Computed values

Compound; Symmetry; System; Method; Remark; Result
Ir(111)-(2×2) with 0.25 ML of O in fcc sites; -; reacted O3 (split into O2 (on Ir) and O (on Ir)), 0.98 nm⁻² coverage; r2SCAN on r2SCAN+rVV10 geometries; other products may be lower; work function with the adsorbate present 6.05 eV
Sr-substituted polar orthorhombic ZrO2 with Sr on 3.12% of cation sites and 1.56% of the O sites vacant to compensate it; -; (001)-oriented film at -2% biaxial strain, single Zr31SrO63 special quasirandom structure; r2SCAN+rVV10; -; "Born effective charge Z* of Sr (average) 2.68 e; Born effective charge Z* of Zr (average) 5.35 e; Born effective charge Z* of O (average) -2.68 e"
dissociation of Al(CH3CH(CH3)O)Cl2* into AlCl2* and CH3CH(CH3)O* on Al-terminated γ-TiAl(110); -; -; optB88-vdW//rev-vdW-DF2; the same calculation in rev-vdW-DF2 missed its lab check; "forward barrier Ea,fwd, referenced to the adsorbed reactant 0.86 eV; saddle-point energy with respect to the gaseous reactant -1.81 eV"
CH3CHO/Ru(0001); -; -; rev-vdW-DF2; -; "adsorption-induced change in zero-point energy 0.03 eV; Bader charge on the adsorbate (net) -0.57 e; change in work function due to adsorption of one adsorbate per 1.02 nm² -0.35 eV; largest harmonic frequency of the adsorbed species 3017 cm-1"
monoclinic (P21/c) ZrO2 with uncompensated vacancies on 6.25% of the O sites; -; stress-free, Zr32O60 cell; r2SCAN+rVV10; -; "Born effective charge Z* of Zr (average) 5.09 e; Born effective charge Z* of O (average) -2.71 e"
adsorbate-free Rh (111) facet; -; "C atom (in C2H6NSi; bonded to 3 H and N; one of 2 alike) of reacted SiH3(NMe2) (split into C2H6NSi (on Rh) and 3 × H (on Rh)), 1.01 nm⁻² coverage"; r2SCAN on r2SCAN+rVV10 geometries; "other products may be lower; the hole is probably overscreened in this small cell; a charge-transfer final state, so the main line may lie higher"; "QTAIM charge of C in the presence of the core hole, including the hole's charge -0.73 e; gain in QTAIM electron population of the adsorbate due to the core hole (exaggerates the charge transfer) 0.60"
amorphous oxide of In and Zn in the atomic ratio 2:1; -; "In atom (neighbours O at 2.06, 2.12, 2.14 and 2.38 Å; nearest metal Zn at 2.93 Å; 1.84 Å from the defect) with the most spin in its sphere at an O vacancy (charge +1; the missing O was bonded to 3 In; nearest metals In at 1.8 Å, In at 2.3 Å, In at 3.4 Å, In at 3.6 Å and In at 3.7 Å)"; LAK on r2SCAN geometries; "not checked against measurements; a learned potential made the glass; it may ionize in a larger cell; the isotropic part lacks core polarization; this form is never the stable one in HSE06"; "isotropic hyperfine parameter a for In-115 3679 MHz; principal ¹¹⁵In hyperfine coupling constant of least magnitude 3593 MHz; ¹¹⁵In A-tensor principal value (middle by absolute value) 3602 MHz; largest-magnitude principal value of the ¹¹⁵In hyperfine tensor 3841 MHz"
(101) Rh2Si surface; Pnma, No. 62; outer planes as cut: Rh/Rh/Si/Rh at depths of 0.0/0.2/0.5/0.8 Å, axes: 5.5 × 3.9 × 7.4 Å; r2SCAN+rVV10//rev-vdW-DF2; not checked against measurements; electron work function 4.8 eV
ordered Hf0.5Zr0.5O2; Pc, No. 7; aluminum–vacancy defect pair (Al_Hf–V_O), polar orthorhombic phase, Hf and Zr in alternate (001) planes, charge 0, spin 1/2, on the O site with 2 Hf and 2 Zr at a mean 2.19 Å, about C1 symmetry, nucleus: Zr with 6 O at 2.04 to 2.28 Å, 3.45 Å from the atom with the most spin; DFT-HSE06; -; "spin density integrated over the atom's Voronoi cell 0.158 electrons; s-orbital spin population in the atom's PAW sphere 0.009 electrons; l = 1 component of the spin population in the atom's PAW sphere 0.004 electrons; d contribution to the site's PAW-sphere spin magnetisation 0.067 electrons; f component of the site's PAW-sphere spin magnetisation 0.001 electrons"
TaB2; P6/mmm; Al migration by the interstitial mechanism; PBEsol on r2SCAN geometries; not checked against measurements; "Em in the (001) plane 3.39 eV; Em (3D), upper bound 4.08 eV; solution energy at the highest saddle point, relative to bulk Al 11.74 eV; E_int − E_min, with E_int for the true interstitial and E_min for the lowest-energy form, on a host site 3.08 eV; interstitial migration energy Em along a path that never takes a substitutional site 0.77 eV"
oxidative attack of aqueous HO2⁻ on the Si–H bond of SiH2F-H; -; stepwise oxidation mechanism, 3 additional explicit waters, etchant concentration 1 mol/L; ωB97M-V/C-PCM//B3LYP-D4; this method missed its lab check; "ΔG(separated reactants → reactant complex) at 25 °C 33.9 kJ/mol; ΔGIM relative to the sum of the isolated reactants (adduct intermediate, T = 25 °C) -44.0 kJ/mol; G(product complex) − G(separated reactants) at 25 °C -465.7 kJ/mol"
isolated Te⁰–W⁰ atom pair; -; energies in the center-of-mass system, classical scattering by the repulsive branch of the lowest state identified; scalar-relativistic LDA; not checked against measurements; "elastic momentum-transfer cross section Qm at 100 eV 5.66 Å²; elastic momentum-transfer cross section Qm at 300 eV 3.67 Å²; elastic momentum-transfer cross section Qm at 1000 eV 2.10 Å²; elastic momentum-transfer cross section Qm at 3000 eV 1.19 Å²"
sublimation Zn2(C10H24N3O)2(Me)2(s) → Zn2(C10H24N3O)2(Me)2(g) (C10H24N3O has SMILES CN(C)CC([O-])(CN(C)C)CN(C)C); -; molecular crystal, SG P21/c, 2 f.u./primitive cell; PBE0-D4//rev-vdW-DF2; the same calculation in rev-vdW-DF2 missed its lab check on differences between like compounds; "static sublimation energy without vibrational contributions 132.6 kJ/mol; enthalpy change on sublimation at 298 K 129.8 kJ/mol; D4 London dispersion contribution to the sublimation energy (no vibrations) 157.1 kJ/mol"
electron-impact ion-pair formation from gas-phase Rh(PF3)4 yielding Rh(PF3)3⁺ and PF3⁻; -; -; B2GP-PLYP-D3(BJ)//ωB97X-D3(BJ); not checked against measurements; thermochemical threshold Eth(0 K) 9.24 eV
electron-induced heterolytic dissociation Ir(CO)2(NO) → Ir(CO)2⁻ + NO⁺ in the gas phase; -; -; PBE0-D3(BJ)//ωB97X-D3(BJ); not checked against measurements; thermochemical threshold Eth(0 K) 9.71 eV
a-InGaZnO (In:Ga:Zn = 2:2:1); -; "O atom (of a hydroxyl; neighbours Ga at 1.83 Å (which has 4 O), In at 2.18 Å (5 O); H at 0.986 Å; 0.99 Å from the defect) at interstitial H (charge +1; as a hydroxyl; nearest metals Ga at 2.3 Å, Ga at 2.5 Å, Zn at 2.6 Å, In at 2.7 Å and Zn at 3.2 Å)"; HSE06 ΔSCF on r2SCAN geometries; "a learned potential made the glass; without the cell's charged background, about 0.2 eV higher per unit of positive charge"; O 1s core-level binding energy shift relative to the O average in the defect-free film 1.48 eV